Relaxed structures from a DFT study of an O vacancy near the interface of amorphous Al2O3 on ZnO(11-20)

They can include metastable forms and reference structures, such as a clean host or a free molecule. Learned potentials proposed many of the starting structures, and made any amorphous part.

A periodic cell (Al50O138Zn64, charge +2), relaxed in r2SCAN:
252
Lattice="11.2082 0 0 0 10.4233 0 0 0 24.4161" pbc="T T T"
Zn 7.475 2.807 0.053
O 9.651 1.752 0.538
O 3.943 7.201 0.496
O 7.536 10.076 0.55
Zn 9.532 10.235 0.504
Zn 3.787 5.206 0.553
O 1.855 4.641 0.721
O 7.526 4.626 0.674
Zn 1.991 7.924 0.711
O 3.748 2.103 0.837
Zn 1.823 2.647 0.758
O 9.439 7.284 0.8
Zn 7.615 7.931 0.754
O 1.97 9.82 0.806
Zn 3.697 0.096 0.87
Zn 9.294 5.246 0.874
Zn 6.475 0.405 1.914
Zn 10.312 2.499 2.189
Zn 6.558 5.197 2.168
Zn 4.815 7.842 2.224
Zn 1.032 0.028 2.328
O 6.619 2.227 2.269
O 10.425 4.558 2.283
O 4.662 4.731 2.264
O 6.673 7.235 2.314
Zn 10.526 7.784 2.28
O 10.361 9.813 2.262
O 4.868 9.854 2.321
O 1.007 1.999 2.375
Zn 4.736 2.785 2.409
Zn 1.042 5.256 2.43
O 1.141 7.213 2.417
Zn 3.87 0.032 3.942
O 9.423 2.461 3.947
Zn 7.492 2.709 3.906
O 7.553 4.835 3.924
O 3.919 7.288 3.889
O 3.854 2.004 3.958
Zn 1.97 2.62 3.977
O 2.015 4.593 3.977
Zn 9.522 4.552 4.009
Zn 3.843 5.317 3.952
Zn 7.648 7.155 3.956
O 9.466 7.759 4.009
Zn 2.039 7.881 4.02
Zn 9.83 9.72 4.048
O 1.991 9.856 3.98
O 4.763 4.617 5.549
O 4.808 9.817 5.549
O 1.116 2.033 5.627
O 6.665 2.035 5.557
Zn 10.372 2.038 5.568
Zn 4.742 2.655 5.582
O 10.416 5.062 5.597
Zn 1.166 5.159 5.644
O 1.155 7.202 5.618
O 6.685 7.192 5.62
Zn 10.421 7.168 5.607
Zn 4.825 7.828 5.561
Zn 1.179 0.023 5.654
Zn 6.62 5.187 5.653
O 10.405 10.325 5.664
Zn 6.484 0.175 5.954
O 3.908 1.952 7.191
Zn 7.642 2.619 7.234
O 7.616 4.57 7.184
Zn 3.89 5.224 7.237
O 3.916 7.194 7.177
O 2.019 9.765 7.245
O 7.624 9.769 7.193
Zn 3.853 10.405 7.235
O 9.476 1.988 7.288
Zn 2.033 2.597 7.281
O 2.044 4.567 7.259
Zn 9.482 5.141 7.341
O 9.471 7.173 7.287
Zn 2.03 7.786 7.279
Zn 7.625 7.784 7.256
Zn 9.468 10.396 7.399
O 6.726 1.9 8.801
Zn 4.872 2.571 8.812
O 4.841 4.545 8.804
Zn 6.695 5.187 8.831
Zn 4.843 7.778 8.829
O 4.856 9.751 8.763
O 1.148 1.936 8.891
Zn 10.486 2.539 8.889
O 10.464 4.509 8.877
Zn 1.112 5.148 8.914
O 1.126 7.125 8.885
O 6.713 7.155 8.88
Zn 10.469 7.756 8.873
O 10.45 9.728 8.911
Zn 1.089 10.386 8.891
Zn 6.713 10.353 8.922
O 7.68 4.469 10.326
O 3.984 1.925 10.406
Zn 7.732 2.494 10.404
O 3.945 7.102 10.422
O 9.553 7.055 10.445
O 2.049 9.695 10.417
O 7.707 9.668 10.404
Zn 3.885 10.371 10.388
O 9.585 1.814 10.472
Zn 2.119 2.538 10.531
O 2.048 4.522 10.5
Zn 3.912 5.125 10.455
Zn 2.08 7.734 10.502
Zn 7.695 7.704 10.513
Zn 9.545 5.07 10.556
Zn 9.573 10.248 10.639
O 4.928 9.708 11.895
O 6.802 1.805 12.04
Zn 10.656 2.348 12.045
Zn 6.819 5.063 12.021
Zn 4.905 2.473 12.083
O 10.544 4.322 12.093
O 4.923 4.491 12.062
Zn 10.473 7.582 12.112
Zn 4.877 7.726 12.061
Zn 6.805 10.199 12.139
O 1.324 1.76 12.159
O 6.728 7.043 12.233
O 1.228 7.128 12.249
O 10.553 9.562 12.225
Zn 1.213 10.219 12.185
Zn 1.166 5.071 12.253
O 8.031 4.101 13.119
O 9.22 6.474 13.196
O 8.115 9.217 13.161
O 2.689 9.376 13.205
O 9.322 1.509 13.416
O 3.756 1.581 13.377
Al 7.777 2.422 13.425
O 2.498 4.14 13.362
O 3.774 6.754 13.394
Al 4.169 10.296 13.499
Al 4.028 4.998 13.57
Al 7.858 7.531 13.579
Al 2.311 7.727 13.592
Al 9.673 4.8 13.663
Al 2.207 2.377 13.781
Al 9.613 9.909 13.916
O 0.583 2.861 14.362
O 0.221 5.524 14.36
O 5.602 9.956 14.386
O 11.125 0.244 14.603
Al 10.409 1.927 14.849
O 6.801 1.989 14.814
O 4.934 4.206 14.839
O 9.956 8.307 14.84
O 9.526 3.687 15.09
O 1.39 8.1 15.101
Al 11.17 7.053 15.168
Al 1.279 4.323 15.317
O 7.514 7.319 15.323
Al 6.812 0.257 15.362
O 8.57 10.371 15.497
O 2.468 0.354 15.692
O 2.731 5.532 15.696
Al 1.02 9.847 15.704
O 2.538 2.969 15.752
Al 6.178 3.223 15.935
Al 3.794 4.15 16.241
O 6.881 4.861 16.233
O 4.963 7.718 16.292
Al 8.974 7.765 16.269
Al 6.287 6.522 16.409
O 10.146 1.797 16.61
O 10.303 6.62 16.639
Al 3.186 1.505 16.838
Al 9.966 3.55 16.796
O 4.671 2.694 16.934
O 0.376 4.325 16.908
O 6.335 0.072 17.037
Al 3.433 6.747 16.95
Al 9.457 0.164 17.074
O 11.113 9.73 17.193
O 7.299 2.759 17.342
O 4.56 5.388 17.439
Al 5.023 9.126 17.587
O 1.726 6.815 17.715
O 8.725 8.791 17.663
O 3.952 0.079 17.846
Al 7.436 4.596 17.896
Al 0.187 5.901 17.979
O 7.207 6.592 17.978
O 9.203 4.446 18.148
Al 7.021 1.266 18.192
O 2.141 1.606 18.394
O 3.874 7.904 18.38
O 8.664 0.73 18.604
O 2.769 4.167 18.825
Al 7.585 8.1 18.842
Al 11.113 9.042 18.839
Al 4.498 4.494 18.998
Al 1.316 3.057 19.051
O 10.698 7.32 19.103
Al 2.361 7.669 19.123
O 6.136 9.103 19.113
Al 2.823 0.157 19.165
O 6.262 4.199 19.21
O 10.857 2.4 19.341
O 1.634 9.259 19.303
O 0.402 4.771 19.432
Al 9.969 3.959 19.734
O 6.274 1.49 19.883
Al 9.671 1.27 20.047
O 10.382 9.956 20.174
O 8.64 2.788 20.305
Al 5.706 10.272 20.385
Al 6.959 3.142 20.469
O 2.187 6.665 20.472
O 8.149 7.743 20.476
Al 2.286 4.819 20.614
Al 9.8 6.976 20.592
O 3.906 10.322 20.637
O 4.167 4.728 20.75
O 1.766 3.038 20.835
O 9.453 5.256 20.871
O 6.854 4.371 21.791
O 11.016 7.628 21.75
O 6.623 9.67 21.787
Al 10.866 9.939 21.927
O 1.366 0.174 22.024
O 10.127 1.183 21.955
Al 5.259 5.088 22.057
O 5.44 6.85 22.114
Al 1.593 7.098 22.111
Al 7.088 7.789 22.057
Al 1.634 1.983 22.17
O 1.817 5.278 22.335
Al 3.12 10.123 22.295
Al 8.617 4.968 22.439
O 2.913 8.285 22.53
O 3.281 1.588 22.716
O 8.436 6.793 22.777
O 8.787 3.333 23.067
Al 10.115 2.288 23.327
Al 4.563 7.932 23.363
O 10.139 9.219 23.408
O 0.663 2.799 23.472
O 4.621 4.191 23.489
Al 10.207 7.354 23.498
O 4.5 9.829 23.549
Al 6.337 10.16 23.523
O 10.283 5.337 23.554
O 6.095 1.583 23.665
Al 4.516 2.422 23.654
Al 0.824 5.078 23.731
O 6.376 8.272 23.765
O 0.857 6.99 23.9

A periodic cell (Al50O138Zn64, charge +2), relaxed in HSE06:
252
Lattice="11.2082 0 0 0 10.4233 0 0 0 24.4161" pbc="T T T"
Zn 7.486 2.828 0.029
O 9.674 1.76 0.549
O 3.948 7.198 0.491
O 7.547 10.064 0.545
Zn 9.553 10.241 0.531
Zn 3.804 5.196 0.557
O 1.849 4.648 0.726
O 7.555 4.62 0.714
Zn 1.986 7.922 0.73
Zn 7.629 7.917 0.745
O 3.752 2.103 0.834
Zn 1.821 2.642 0.759
O 9.468 7.31 0.811
O 1.975 9.817 0.817
Zn 3.702 0.091 0.854
Zn 9.316 5.275 0.871
Zn 6.48 0.405 1.897
Zn 10.313 2.581 2.198
Zn 6.58 5.177 2.211
Zn 4.81 7.843 2.225
Zn 1.038 0.011 2.333
O 6.626 2.204 2.32
O 10.394 4.559 2.342
O 4.675 4.723 2.273
O 6.676 7.241 2.321
O 10.331 9.806 2.344
O 4.867 9.857 2.318
O 0.997 1.996 2.38
Zn 4.754 2.77 2.414
Zn 1.036 5.268 2.433
O 1.114 7.222 2.417
Zn 10.471 7.835 2.392
Zn 3.87 0.035 3.947
O 9.445 2.035 3.938
Zn 7.585 2.72 3.917
O 7.573 4.734 3.946
O 3.91 7.278 3.894
Zn 9.854 0.177 3.986
O 3.847 2.01 3.968
Zn 1.964 2.619 3.988
O 1.992 4.599 3.994
Zn 9.524 5.149 3.994
Zn 3.831 5.299 3.958
O 9.511 7.176 3.992
Zn 7.61 7.267 3.966
Zn 2.026 7.872 4.017
O 1.995 9.85 3.989
O 1.068 1.974 5.615
O 6.692 2.029 5.561
Zn 10.427 2.629 5.62
Zn 4.773 2.652 5.578
O 4.776 4.619 5.553
O 10.427 4.588 5.614
Zn 1.094 5.219 5.644
Zn 6.638 5.181 5.645
O 1.102 7.2 5.621
O 6.682 7.203 5.62
Zn 4.809 7.825 5.568
Zn 10.438 7.797 5.626
O 4.814 9.815 5.554
O 10.408 9.795 5.601
Zn 1.115 0 5.65
Zn 6.486 0.177 5.963
O 9.518 1.948 7.21
O 3.91 1.954 7.185
Zn 7.676 2.618 7.231
O 2.023 4.562 7.234
O 7.641 4.576 7.184
Zn 3.878 5.207 7.235
O 3.91 7.186 7.185
O 9.509 7.171 7.223
O 2.009 9.759 7.232
O 7.647 9.77 7.185
Zn 3.843 10.402 7.237
Zn 2.032 2.587 7.254
Zn 9.518 5.192 7.278
Zn 2.028 7.776 7.277
Zn 7.646 7.783 7.261
Zn 9.518 10.401 7.291
O 6.746 1.908 8.797
Zn 4.88 2.568 8.812
O 4.84 4.547 8.809
Zn 6.703 5.179 8.826
Zn 4.852 7.778 8.832
O 4.863 9.757 8.765
O 1.148 1.938 8.877
Zn 10.478 2.531 8.863
O 10.449 4.507 8.851
Zn 1.107 5.135 8.907
O 1.125 7.12 8.887
O 6.727 7.155 8.875
Zn 10.467 7.754 8.863
O 10.442 9.731 8.869
Zn 1.088 10.383 8.887
Zn 6.731 10.355 8.911
O 7.666 4.48 10.345
O 3.992 1.93 10.412
Zn 7.727 2.503 10.423
O 3.956 7.111 10.432
O 9.554 7.062 10.438
O 2.052 9.703 10.417
O 7.701 9.673 10.414
Zn 3.897 10.371 10.402
O 9.586 1.825 10.458
Zn 2.121 2.535 10.525
O 2.048 4.524 10.5
Zn 3.915 5.131 10.468
Zn 9.539 5.07 10.537
Zn 2.087 7.738 10.501
Zn 7.694 7.708 10.524
Zn 9.572 10.254 10.608
O 4.926 9.713 11.923
Zn 10.642 2.357 12.05
Zn 6.808 5.069 12.045
O 6.802 1.821 12.064
Zn 4.896 2.484 12.103
O 10.538 4.333 12.089
O 4.906 4.505 12.095
Zn 10.468 7.595 12.112
Zn 4.877 7.726 12.086
Zn 6.804 10.213 12.148
O 1.314 1.772 12.16
O 1.226 7.138 12.249
O 10.541 9.577 12.218
Zn 1.211 10.227 12.186
Zn 1.164 5.076 12.253
O 6.736 7.054 12.252
O 8.033 4.109 13.13
O 9.226 6.483 13.204
O 8.104 9.229 13.183
O 2.681 9.383 13.217
O 9.317 1.518 13.424
O 3.739 1.584 13.383
O 2.481 4.149 13.39
O 3.759 6.762 13.407
Al 7.778 2.436 13.45
Al 4.159 10.304 13.518
Al 4.007 5.01 13.609
Al 7.87 7.54 13.596
Al 2.299 7.735 13.596
Al 9.675 4.806 13.66
Al 2.195 2.379 13.786
Al 9.606 9.92 13.92
O 0.578 2.863 14.368
O 0.22 5.534 14.358
O 5.581 9.98 14.42
O 11.113 0.251 14.608
O 6.801 1.998 14.833
O 9.95 8.316 14.841
Al 10.403 1.934 14.854
O 4.929 4.203 14.855
O 9.527 3.691 15.085
O 1.375 8.109 15.099
Al 11.161 7.058 15.168
Al 1.287 4.332 15.303
O 7.526 7.318 15.337
Al 6.808 0.266 15.379
O 8.567 10.379 15.51
O 2.446 0.367 15.703
O 2.749 5.538 15.69
Al 1.008 9.852 15.706
O 2.532 2.976 15.764
Al 6.163 3.224 15.955
O 6.872 4.859 16.248
Al 3.789 4.15 16.254
O 4.98 7.709 16.313
Al 8.982 7.784 16.279
Al 6.307 6.525 16.424
O 10.144 1.813 16.612
O 10.306 6.636 16.644
Al 3.175 1.51 16.845
Al 9.979 3.567 16.785
O 4.658 2.697 16.95
O 0.377 4.349 16.887
Al 3.446 6.743 16.96
O 6.343 0.071 17.056
Al 9.462 0.18 17.077
O 11.106 9.739 17.197
O 7.283 2.758 17.357
O 4.551 5.38 17.457
Al 5.026 9.125 17.595
O 1.735 6.811 17.707
O 8.729 8.793 17.679
O 3.951 0.076 17.835
Al 7.435 4.586 17.903
Al 0.196 5.903 17.971
O 7.214 6.585 17.991
O 9.202 4.437 18.141
Al 7.032 1.263 18.204
O 2.153 1.607 18.414
O 3.866 7.911 18.379
O 8.678 0.737 18.609
Al 7.59 8.093 18.85
Al 11.109 9.048 18.84
O 2.774 4.163 18.852
Al 4.503 4.483 19.007
Al 1.327 3.055 19.079
O 10.712 7.325 19.107
Al 2.353 7.666 19.116
O 6.139 9.094 19.118
Al 2.832 0.146 19.158
O 6.265 4.195 19.221
O 1.634 9.259 19.294
O 10.87 2.401 19.353
O 0.4 4.766 19.413
Al 9.978 3.96 19.723
O 6.293 1.483 19.894
Al 9.686 1.274 20.054
O 10.39 9.961 20.181
O 8.654 2.791 20.306
Al 5.716 10.266 20.387
Al 6.975 3.139 20.468
O 2.188 6.662 20.466
O 8.156 7.736 20.481
Al 2.311 4.82 20.626
Al 9.813 6.98 20.595
O 3.918 10.32 20.627
O 4.183 4.728 20.757
O 1.769 3.05 20.857
O 9.471 5.26 20.867
O 6.872 4.357 21.798
O 11.024 7.639 21.753
O 6.627 9.661 21.788
Al 10.878 9.944 21.93
O 1.382 0.17 22.019
O 10.14 1.185 21.959
Al 5.279 5.076 22.061
O 5.458 6.836 22.125
Al 1.605 7.108 22.103
Al 7.097 7.78 22.059
Al 1.647 1.973 22.173
O 1.838 5.292 22.34
Al 3.136 10.118 22.282
Al 8.646 4.971 22.431
O 2.935 8.285 22.514
O 3.296 1.577 22.71
O 8.451 6.79 22.781
O 8.822 3.346 23.072
Al 10.137 2.285 23.335
Al 4.572 7.927 23.359
O 10.164 9.233 23.42
O 0.683 2.766 23.48
O 4.639 4.177 23.49
Al 10.226 7.373 23.508
O 4.512 9.823 23.543
Al 6.349 10.149 23.521
O 10.308 5.349 23.564
O 6.104 1.575 23.68
Al 4.524 2.409 23.655
Al 0.847 5.119 23.734
O 6.384 8.266 23.761
O 0.876 7.008 23.885

A periodic cell (Al50O138Zn64, charge +1, net moment 1 μB), relaxed in HSE06:
252
Lattice="11.2082 0 0 0 10.4233 0 0 0 24.4161" pbc="T T T"
Zn 7.503 2.771 0.171
O 3.946 7.189 0.505
O 9.673 1.755 0.571
Zn 3.821 5.183 0.586
O 7.549 10.063 0.573
Zn 9.551 10.229 0.563
O 1.856 4.646 0.738
O 7.545 4.636 0.722
O 3.766 2.101 0.834
Zn 1.837 2.639 0.774
O 9.47 7.302 0.82
Zn 1.985 7.927 0.756
Zn 7.633 7.93 0.773
Zn 3.72 0.092 0.898
Zn 9.314 5.262 0.895
O 1.984 9.821 0.853
Zn 6.622 0.254 2.137
O 6.686 2.149 2.228
Zn 10.329 2.544 2.242
Zn 4.812 7.831 2.244
O 4.71 4.698 2.28
Zn 6.617 5.216 2.255
O 4.878 9.835 2.335
Zn 1.009 0.004 2.372
O 1.02 1.991 2.387
Zn 4.824 2.736 2.394
O 10.393 4.541 2.357
O 1.112 7.205 2.428
O 6.688 7.259 2.354
Zn 10.474 7.836 2.405
O 10.326 9.799 2.362
Zn 1.028 5.249 2.452
O 9.451 1.979 3.934
Zn 7.601 2.672 3.875
O 7.578 4.656 3.934
O 3.91 7.244 3.901
Zn 3.884 0.017 3.959
Zn 9.501 0.03 3.983
O 3.886 1.998 3.95
Zn 2.001 2.6 3.988
O 2.007 4.582 3.999
Zn 9.48 5.166 3.995
Zn 3.853 5.263 3.96
O 9.5 7.175 3.996
Zn 7.628 7.614 3.983
Zn 2.034 7.856 4.023
O 2.015 9.831 3.995
O 6.712 1.978 5.521
O 4.863 9.798 5.541
Zn 6.682 0.035 5.633
O 1.084 1.968 5.609
Zn 4.823 2.613 5.571
Zn 10.425 2.585 5.573
O 4.804 4.593 5.555
O 10.425 4.561 5.595
Zn 1.086 5.195 5.636
Zn 6.672 5.191 5.591
O 1.103 7.179 5.624
O 6.697 7.197 5.607
Zn 4.822 7.814 5.561
Zn 10.443 7.795 5.622
O 10.4 9.782 5.574
Zn 1.081 10.415 5.619
O 7.65 9.759 7.149
O 3.919 1.95 7.177
O 9.525 1.935 7.199
Zn 2.042 2.573 7.236
Zn 7.663 2.573 7.175
O 7.639 4.549 7.161
O 2.031 4.552 7.23
Zn 3.891 5.187 7.212
O 9.515 7.145 7.221
O 3.916 7.169 7.181
Zn 7.654 7.778 7.245
O 2.033 9.763 7.203
Zn 3.897 10.394 7.188
Zn 9.515 5.16 7.25
Zn 2.04 7.781 7.259
Zn 9.521 10.383 7.257
O 6.751 1.91 8.785
Zn 10.478 2.522 8.835
Zn 4.885 2.559 8.794
O 4.841 4.541 8.809
O 10.454 4.502 8.843
Zn 6.71 5.159 8.791
Zn 10.472 7.746 8.842
Zn 4.858 7.77 8.816
O 4.861 9.747 8.764
Zn 1.108 10.375 8.849
Zn 6.732 10.353 8.829
O 1.151 1.933 8.87
Zn 1.113 5.131 8.888
O 1.133 7.119 8.879
O 6.73 7.139 8.863
O 10.455 9.725 8.852
O 7.666 4.482 10.337
O 9.588 1.825 10.449
O 3.991 1.93 10.406
Zn 7.727 2.502 10.395
O 3.958 7.113 10.431
O 9.557 7.064 10.431
O 2.051 9.706 10.409
O 7.697 9.677 10.373
Zn 3.903 10.368 10.383
Zn 2.118 2.533 10.506
O 2.046 4.526 10.498
Zn 3.915 5.131 10.453
Zn 9.54 5.07 10.515
Zn 2.089 7.741 10.486
Zn 7.693 7.71 10.494
Zn 9.574 10.252 10.573
O 4.928 9.722 11.925
Zn 10.635 2.36 12.035
Zn 6.806 5.073 12.025
O 6.8 1.826 12.052
Zn 4.891 2.485 12.088
O 10.53 4.338 12.086
O 4.901 4.508 12.094
Zn 10.465 7.603 12.099
Zn 4.875 7.731 12.078
Zn 6.813 10.218 12.092
O 1.309 1.779 12.154
Zn 1.159 5.08 12.24
O 1.223 7.145 12.244
O 6.735 7.059 12.245
O 10.53 9.587 12.213
Zn 1.206 10.231 12.165
O 8.021 4.116 13.132
O 9.223 6.493 13.205
O 8.085 9.243 13.182
O 2.674 9.393 13.216
O 9.308 1.525 13.424
O 3.732 1.592 13.382
Al 7.766 2.44 13.442
O 2.472 4.159 13.395
O 3.754 6.77 13.409
Al 4.157 10.311 13.511
Al 4.004 5.015 13.603
Al 7.863 7.549 13.59
Al 2.292 7.745 13.592
Al 9.666 4.811 13.654
Al 2.185 2.387 13.773
Al 9.593 9.931 13.912
O 0.572 2.867 14.367
O 0.212 5.539 14.356
O 5.548 9.979 14.451
O 11.097 0.257 14.614
O 6.791 2 14.829
O 9.938 8.327 14.838
Al 10.394 1.942 14.853
O 4.919 4.21 14.858
O 9.52 3.699 15.084
O 1.361 8.115 15.094
Al 11.147 7.063 15.16
Al 1.28 4.339 15.302
O 7.52 7.321 15.335
Al 6.792 0.268 15.385
O 8.553 10.381 15.516
O 2.422 0.371 15.722
O 2.741 5.545 15.7
Al 0.989 9.855 15.711
O 2.518 2.984 15.774
Al 6.153 3.222 15.955
Al 3.78 4.153 16.257
O 6.86 4.858 16.255
O 4.975 7.707 16.329
Al 8.973 7.8 16.277
Al 6.306 6.528 16.429
O 10.133 1.82 16.612
O 10.297 6.651 16.644
Al 9.971 3.576 16.785
Al 3.16 1.512 16.855
O 4.648 2.693 16.943
O 0.362 4.365 16.88
Al 3.439 6.743 16.974
O 6.335 0.074 17.067
Al 9.45 0.188 17.082
O 11.088 9.739 17.206
O 7.27 2.753 17.358
O 4.538 5.374 17.47
Al 5.019 9.128 17.609
O 1.725 6.816 17.72
O 8.709 8.794 17.684
O 3.939 0.076 17.845
Al 7.42 4.579 17.912
Al 0.183 5.91 17.977
O 7.201 6.582 18.001
O 9.188 4.434 18.145
Al 7.024 1.263 18.219
O 2.149 1.613 18.434
O 3.858 7.91 18.392
O 8.673 0.741 18.617
O 2.767 4.166 18.878
Al 7.58 8.089 18.863
Al 11.096 9.047 18.855
Al 4.495 4.49 19.026
Al 1.319 3.06 19.105
O 10.693 7.324 19.12
Al 2.344 7.667 19.131
O 6.133 9.097 19.132
Al 2.827 0.148 19.176
O 6.254 4.182 19.23
O 1.624 9.26 19.3
O 10.863 2.4 19.366
O 0.383 4.764 19.409
Al 9.965 3.96 19.733
O 6.287 1.479 19.908
Al 9.679 1.275 20.072
O 10.383 9.963 20.195
O 8.643 2.789 20.312
Al 5.715 10.262 20.415
Al 6.967 3.138 20.493
O 2.179 6.661 20.48
O 8.147 7.736 20.491
Al 9.8 6.973 20.621
O 3.913 10.318 20.64
Al 2.317 4.822 20.656
O 4.185 4.739 20.774
O 1.759 3.057 20.878
O 9.464 5.249 20.887
O 6.87 4.371 21.8
O 11.021 7.632 21.764
O 6.624 9.659 21.813
Al 10.873 9.951 21.95
O 1.378 0.172 22.03
O 10.135 1.192 21.97
Al 5.28 5.081 22.085
O 5.454 6.841 22.141
Al 1.601 7.111 22.124
Al 7.093 7.786 22.087
Al 1.642 1.975 22.195
Al 3.136 10.122 22.307
O 1.836 5.295 22.358
Al 8.637 4.959 22.465
O 2.933 8.287 22.525
O 3.296 1.58 22.714
O 8.457 6.791 22.783
O 8.795 3.335 23.111
Al 10.123 2.286 23.359
Al 4.572 7.932 23.384
O 10.162 9.233 23.43
O 0.676 2.762 23.496
O 4.631 4.175 23.494
Al 10.223 7.371 23.526
O 6.113 1.579 23.648
O 10.308 5.343 23.577
O 4.507 9.822 23.564
Al 6.347 10.165 23.564
Al 4.54 2.403 23.659
Al 0.848 5.122 23.757
O 6.384 8.266 23.784
O 0.876 7.011 23.901
